Simulation summary

| Formula | Case | Method | Ga-F distance at the transition state (a bond that the reaction forms) [Å] | O-H distance at the transition state (a bond that the reaction forms) [Å] | N-H distance at the transition state (a bond that the reaction forms) [Å] | Scissile F–H bond length in the transition structure [Å] | Scissile O–H bond length in the transition structure [Å] |
|---|---|---|---|---|---|---|---|
| NH2- and H-covered (10-10) face of GaN (one NH2 on each topmost gallium, one H on each topmost nitrogen) | etch step *Ga + *NH + HF(g) + H2O(g) → *Ga-F + *NH-H + H2O(g) (HF splitting its H-F bond over Ga and NH, with H2O as the proton's relay), computational cell spanning 0.99 nm² in the surface plane | r²SCAN+rVV10 | 2.60 | 1.01 | 1.06 | 1.57 | 1.79 |